Simulation summary

MnInTiSe3 in P21/m
functional: DFT-r2SCAN
splitting between the top valence band and the next same-spin band: 0.36 eV

RhIr in C2/m
functional: DFT-r2SCAN
electron occupation of the 4d subshell per rhodium atom: 8.1
centroid of the occupied Rh 4d PDOS (E_F = 0): -3.26 eV
electron occupation of the 5d subshell per iridium atom: 7.8
centroid of the occupied Ir 5d PDOS (E_F = 0): -3.83 eV